{"formula": "NiY2SiO6", "sg": "R-3", "xc": "DFT (PBEsol)", "formation energy [eV per atom]": -2.80}
{"formula": "hafnium vanadium nitride (HfVN₂)", "sg": "Pmmn", "xc": "r2SCAN meta-GGA", "remark": "not the ground state; doubtful", "formation energy [eV per atom]": -1.48}
{"formula": "nickel platinum boride (Ni₂PtB₃)", "sg": "C2/m", "xc": "PET-OMat-S (machine-learned potential)", "formation energy [eV per atom]": -0.10}
{"formula": "sodium lithium lutetium sulfide (Na₂LiLu₃S₆)", "sg": "C2/m", "xc": "vdW-DF-C09", "formation energy [eV per atom]": -2.07}
{"formula": "barium lithium silver phosphide (Ba₄Li₃AgP₄)", "sg": "Imm2", "xc": "MACE-MPA-0 (machine-learned potential)", "formation energy [eV per atom]": -0.87}
{"formula": "Sr4Ir4CdInSi2", "sg": "I4mm", "xc": "PET-OMat-S (machine-learned potential)", "formation energy [eV per atom]": -0.48}
{"formula": "Li₂BaSiS₄", "sg": "I4̄2m", "xc": "DFT (PBEsol)", "formation energy [eV per atom]": -1.44}
{"formula": "cesium lithium scandium chloride (Cs₂LiScCl₆)", "sg": "P3̄m1", "xc": "DFT (PBEsol)", "formation energy [eV per atom]": -2.16}